First-principles data

When RhIrAl (Fmmm, no. 69) is calculated with vdW-DF, the density of states N(E) averaged over approximately E_F ± 0.2 eV is 0.571 states/eV per atom. We ran HSEsol on Ti6PdSn (P-3, no. 147) (remark: doubtful: it includes the strain energy of another functional's geometry) and found that its total energy with respect to the Pm-3-ordered phase is -17.19 meV per atom. We ran PBEsol on Ti3C2N (Immm, no. 71) (at 9 GPa) and found that its density of states N(E) averaged over approximately E_F ± 0.2 eV is 0.254 states/eV per atom. When Pt2Al3 (P-3m1) (-2.4% uniaxial strain along [0001]) is calculated with HSE06, the theoretical band-gap energy is 0.0 eV. We ran r2SCAN0 on Cu2AlGaSSe3 (P1, no. 1) and found that its theoretical E_g^dir is 2.903 eV. We ran optB88-vdW on ZrPtS4 (P2/m, no. 10) (+0.5% uniaxial strain along [001]) (remark: doubtful) and found that its direction-averaged hole mass m_h (harmonic mean) is 0.659 m0. When B3P2As (Pmm2, no. 25) (at 8 GPa) is calculated with HSE06, the theoretical band-gap energy is 1.9 eV. When TiNi2Si3 (R3m, no. 160) is calculated with PET-OMat-S (machine-learned potential) (remark: without LO-TO splitting), the top zone-centre optical mode is 360 cm⁻¹. We ran PBEsol on MnFe14Co (Cmmm, no. 65) (-0.5% uniaxial strain along [100]) and found that its density of states N(E) averaged over approximately E_F ± 0.4 eV is 0.988 states/eV per atom, its degree of spin polarisation around E_F is 31.21 %, its maximum site-projected spin moment is 2.290 μB, its ΔE vs. the undeformed cell is 0.197 meV per atom and its σ_uniaxial (tensile > 0) is -1.052 GPa. When Fe7InN2 (P4/mmm, no. 123) is calculated with HSE06, the net spin moment is 1.8 μ_B/atom. When BaInVF6 (P312, no. 149) is calculated with r²SCAN, the formation energy per atom is -3.2 eV atom⁻¹. When Ga4Al3SbAs6 (R3m, no. 160) is calculated with MACE-MPA-0 (machine-learned potential), the formation energy per atom is -0.4 eV atom⁻¹.